Computed values

- arsenic triselenide [C2/m]: PET-OMAD-S+D3(BJ) (machine-learned potential) E_form -0.13 eV/atom; vs lab value: As2Se3 (rhomb): formation enthalpy -102.5 kJ/mol (298 K)
- Ni2SiGe [Pmc21]: DFT-PBEsol (remark: doubtful: it includes the strain energy of another functional's geometry) E_form -0.46 eV/atom
- MnAsO4 [Cmcm]: DFT-PBE E_form -1.36 eV/atom
- GaS [R-3m], sheet, 1 layer: PET-OMAD-S+D3(BJ) (machine-learned potential) E_form -0.66 eV/atom
- ordered Cs0.25K0.75 [P4/mmm]: PBE+D3(BJ) (remark: doubtful: it includes the strain energy of another functional's geometry) E_form 0.01 eV/atom
- InGa2Al2Sb5 [R3m]: DFT-PBEsol E_form -0.09 eV/atom
- Ti3Ni3O8 [R-3m]: DFT-PBEsol E_form -2.10 eV/atom
- Bi2BrICl4, sheet: DFT-PBEsol E_form -0.93 eV/atom
- Cs2CaHgF6 [Fm-3m]: SevenNet-l3i5 (machine-learned potential) E_form -2.76 eV/atom
- MoSeTe [Pm]: DFT (LDA) (remark: doubtful: it includes the strain energy of another functional's geometry) E_form -0.40 eV/atom
- zinc silicon nitride [P3m1]: DFT-PBE (remark: doubtful: it includes the strain energy of another functional's geometry) E_form -0.40 eV/atom
- Zn2SeTe [P3m1]: DFT-PBEsol E_form -0.49 eV/atom
- YScTaNbO8 [P2]: MACE-MPA-0+D3(BJ) (machine-learned potential) E_form -3.34 eV/atom
- Cd2Ti3O8 [R-3m]: MACE-MPA-0 (machine-learned potential) E_form -2.52 eV/atom
- NbTi3Si2Ge2 [Pmmm]: PET-OMat-S (machine-learned potential) E_form -0.45 eV/atom
- ordered GeS0.5Se0.5 [P2_1/m]: rVV10 E_form -0.34 eV/atom